compound  symmetry  case  functional  remark  result
Ag2CdGeS4  Pna21  V on Ge's site  r²SCAN, against HSE06's band edges  -  donor ionization energy 1.02 eV; defect acceptor level above the valence band edge 1.61 eV; energy separation between the deepest defect level and the nearest band edge 0.98 eV
N3SO2F  Cc, no. 9  point defect As_S  r²SCAN+rVV10, against HSE06's band edges  -  donor ionization energy 5.18 eV; defect acceptor level above the valence band edge 2.36 eV; energy separation between the deepest defect level and the nearest band edge 2.36 eV; defect PL peak position 2.71 eV; classical capture barrier height in the configuration coordinate diagram 1.85 eV
InAsSe3  Cmc21, no. 36  point defect Br_i  r²SCAN+rVV10, against HSE06's band edges  -  donor ionization energy 0.31 eV; defect acceptor level above the valence band edge 0.91 eV; energy separation between the deepest defect level and the nearest band edge 0.31 eV
La3InO6  Cmc21, no. 36  point defect Li_i  r²SCAN, against HSE06's band edges  -  donor ionization energy 0.62 eV; defect acceptor level above the valence band edge 3.67 eV; energy separation between the deepest defect level and the nearest band edge 0.62 eV
ZrSi2O6  C2/c  interstitial Li  r²SCAN, against HSE06's band edges  -  donor ionization energy 1.63 eV; energy separation between the deepest defect level and the nearest band edge 1.63 eV
ordered Ga0.5Al0.5As0.5P0.5  R3m, no. 160  point defect Br_i  r²SCAN, against HSE06's band edges  -  donor ionization energy 0.90 eV; defect acceptor level above the valence band edge 1.85 eV; energy separation between the deepest defect level and the nearest band edge 0.90 eV
MgBeSe2  I-42d, no. 122  point defect Cu_Mg  r²SCAN, against HSE06's band edges  -  donor ionization energy 3.45 eV; defect acceptor level above the valence band edge 1.37 eV; energy separation between the deepest defect level and the nearest band edge 1.37 eV
Cs2PbO2  P-1, no. 2  point defect N_O  r²SCAN+rVV10, against HSE06's band edges  -  donor ionization energy 2.20 eV; defect acceptor level above the valence band edge 1.53 eV; energy separation between the deepest defect level and the nearest band edge 1.17 eV
CdInSbTe  R3m, no. 160  point defect Vac_Te  r²SCAN+rVV10, against HSE06's band edges  -  donor ionization energy 0.57 eV; energy separation between the deepest defect level and the nearest band edge 0.24 eV
PdGe64  R-3m, no. 166  point defect Au_i  a hydrogen-like model (on r²SCAN's band mass)  a hydrogen-like estimate  donor ionization energy 0.00 eV; energy separation between the deepest defect level and the nearest band edge 0.00 eV
ordered CuIn0.5Ga0.5TeSe  C2, no. 5  point defect Na_i  a hydrogen-like model (on r²SCAN+rVV10's band mass)  a hydrogen-like estimate  donor ionization energy 0.01 eV; energy separation between the deepest defect level and the nearest band edge 0.01 eV
InAl3P4  P-43m  Sn on P's site  r²SCAN, against HSE06's band edges  -  donor ionization energy 1.84 eV; defect acceptor level above the valence band edge 1.16 eV; energy separation between the deepest defect level and the nearest band edge 1.16 eV; defect PL peak position 0.96 eV; classical capture barrier height in the configuration coordinate diagram 0.82 eV
Mg2ZnS3  Cc  N on S's site  r²SCAN, against HSE06's band edges  -  donor ionization energy 3.51 eV; defect acceptor level above the valence band edge 1.00 eV; energy separation between the deepest defect level and the nearest band edge 1.00 eV
ordered In0.5Ga1.5O3  P-1, no. 2  point defect Cu_i  a hydrogen-like model (on r²SCAN's band mass)  a hydrogen-like estimate  donor ionization energy 0.03 eV
pyrochlore Sc2Si2O7  Fd-3m, no. 227  point defect Na_i  r²SCAN, against HSE06's band edges  -  donor ionization energy 1.02 eV; energy separation between the deepest defect level and the nearest band edge 1.02 eV
Ag2HgGeTe3S  Cm, no. 8  point defect Zn_i  r²SCAN+rVV10, against HSE06's band edges  -  donor ionization energy 0.20 eV; energy separation between the deepest defect level and the nearest band edge 0.20 eV